Crystal; Case; Method; Remark; Result
α-cristobalite SiO2(101) surface with 4.9 single silanol groups per nm²; "O atom (in C2H7OSi; bonded to H and Si; accepting an H bond from O, donating an H bond to O) of the adsorbed product of the step O-SiMe2(NMe2)* + H2O → O-SiMe2(OH)* + HNMe2 (earlier: SiMe2(NMe2)2 binds at O-H and loses NMe2 as HNMe2), coverage = 0.61/nm2"; r2SCAN ΔSCF on r2SCAN+rVV10 geometries; "its lab check passed, but had no case like this; the product may have lower forms"; "O 1s binding energy (referenced to the vacuum level of the adsorbate-free surface, calibrated to one measured line) 538.06 eV; binding energy offset of the oxygen 1s photoemission peak from the substrate's own peak 0.09 eV; ΔBE_initial(O 1s) vs. substrate peak -0.25 eV; final-state term of ΔEB(O 1s) relative to the substrate peak 0.34 eV"
hydroxylated (-111) face of monoclinic-phase HfO2 bearing 2.3 terminal and 2.3 bridging OH groups per square nanometer; "surface O atom (bonded to H and 3 Hf; donating an H bond to Cl; 1.1 Å below the adsorbate-free surface's top heavy atom) beside reacted Si(nPr)Cl3 (split into C3H7Cl2Si (on Hf and O) and Cl (on Hf)), coverage = 0.76/nm2"; PBEsol ΔSCF on r2SCAN+rVV10 geometries; "its lab check passed, but had no case like this; other products may be lower"; "O 1s binding energy (referenced to the vacuum level of the adsorbate-free surface, calibrated to one measured line) 536.87 eV; binding energy offset of the oxygen 1s photoemission peak from the substrate's own peak 1.53 eV"
a-Al2O3 with OH coverage of 7.2 nm⁻²; "surface O atom (bonded to H and 2 Al; donating an H bond to Cl; 2.4 Å below the adsorbate-free surface's top heavy atom) beside intact adsorbed AlMe2Cl, coverage = 0.90/nm2"; HSE06 ΔSCF on r2SCAN+rVV10 geometries; "its lab check passed, but had no case like this; one small patch, and a learned potential made the glass; the surface is metastable, as it has a lower form; a bond of the surface opens"; "O 1s binding energy (referenced to the vacuum level of the adsorbate-free surface, calibrated to one measured line) 538.33 eV; binding energy offset of the oxygen 1s photoemission peak from the substrate's own peak 2.34 eV"